First-principles data

- reaction SiH3N(CH3)2* → N(CH3)2* + SiH3* on Si-terminated MnP-type RhSi(011) (axes b < a < c) precovered with 7.6 Cl per nm², 1.58 nm² cell: RPBE//rev-vdW-DF2 ΔE_a,app (covered − clean), with gas-phase reference states 1.70 eV
- H abstraction from CH₃CH(CH₃)OH* forming CH₃C(CH₃)OH* and H* on Rh(111) functionalized with 1.9 acac per nm², 1.57 nm² cell, acac: acetylacetonate: optB88-vdW//rev-vdW-DF2 (remark: the same calculation in rev-vdW-DF2 missed its lab check on clean surfaces' barriers; the barrier may be too high, as the path starts above the reactants' lowest state; any barrier to entering the layer is left out) transition-state energy referenced to the vapor-phase reactant 0.07 eV
- HF-mediated scission of the B–N bond in B(NH₂)₂–NHB(NH₂)₂ in water (boron nitride cluster model), 3 further explicit waters, etchant at 1 mol/L, associative path: LC-ωPBE-D3(BJ)/SMD//B3LYP-D4 (remark: this method missed its lab check; the change with temperature is unreliable; probably overstates the barrier, as another protonated group would leave first) decadic logarithm of the Eyring–Polanyi rate per bond in s⁻¹ at 80 °C with etchant at 1 mol dm⁻³ 5.9
- β-Si₃N₄, vanadium replacing Si, charge +1, no free-carrier scattering, averaged over directions: PBEsol (partly with r²SCAN force constants) + T-matrix and Boltzmann transport (remark: the same calculation in r2SCAN missed its lab check on dopants that give free carriers; the defect's scattering is probably a little low; this method makes the pure crystal's conductivity far too high) phonon thermal conductivity at 300 K and a defect density of 1 × 10¹⁷ cm⁻³ 163 W m⁻¹ K⁻¹, phonon thermal conductivity at 300 K and a defect density of 1 × 10¹⁸ cm⁻³ 161 W m⁻¹ K⁻¹, κ_ph (T = 300 K, n_def = 1 × 10¹⁹ cm⁻³) 150 W m⁻¹ K⁻¹, κ_ph (T = 300 K, N_def = 1 × 10²⁰ cm⁻³) 99.3 W m⁻¹ K⁻¹, lattice thermal conductivity (LTC) with 1 × 10^21 defects/cm^3 at T = 300 K 41.1 W m⁻¹ K⁻¹